Computed values

formula & space group & system & functional & result \\
\hline
rhombohedral NaMg₄P₃ & R3̄m & - & r2SCAN's bands fitted to HSE06's (with spin-orbit coupling) & band gap of the bands used, in HSE06 with spin-orbit coupling 2.00 eV \\
monoclinic InBrF₂ & C2/m & - & HSE06+D3 & calculated band gap 4.20 eV \\
double perovskite La₂ZnIrO₆ & - & - & r²SCAN & volume 12.6 Å³ per atom \\
tetragonal NbCuSi & P4/nmm & - & r²SCAN & density 7.33 g/cm³; energy above competing phases -31 meV/atom; cohesive energy 5.52 eV/atom; states at Fermi level 0.15 per eV per atom \\
monoclinic Nb₉O₂₁(AsO₄) & C2 & (101̄) slab & r²SCAN & surface energy 0.94 J/m² \\
rhombohedral Ba₃ZnO₄ & R3̄c & - & a thermal average over PBEsol's bands (fitted to HSE06's) & electrons' conductivity mass on HSE06's bands 0.955 mₑ \\
monoclinic Cu₂CdSiTeSe₃ & Cm & - & HSE06 & calculated band gap 1.38 eV \\
orthorhombic Mg₂ZnSe₂S & Cmc2₁ & - & Boltzmann equation in r2SCAN & share of the lattice thermal conductivity that is tunnelling between modes at 300 K by the Boltzmann equation in r2SCAN 1.28 %; ratio of the best direction's lattice thermal conductivity to the worst's at 300 K by the Boltzmann equation in r2SCAN 1.13; lattice thermal conductivity in r2SCAN at 300 K in the worst direction 9.80 W/(m K); mean width of the phonons, as a share of their frequency, at 300 K by the Boltzmann equation in r2SCAN 1.10 %; mean lattice thermal conductivity at 300 K by the Boltzmann equation in r2SCAN 10.56 W/(m K) \\
MgZn2S3 & Cmc21 & - & HSE06 & volume 20.9 Å³ per atom \\
tetragonal ZrMo₂B₂ & P4/mbm & - & r²SCAN & net moment 0.00 μB per atom \\
cubic PtSnSe & P2₁3 & - & phonons at Γ and the response to a field (r2SCAN) & static permittivity, as AMSET was given it 29.0; polar phonon's effective energy 21 meV \\
hexagonal LaMoGe₃ & P6₃/mmc & - & anisotropic Eliashberg theory in r2SCAN & superconducting temperature by anisotropic Eliashberg theory in r2SCAN 5.5 K \\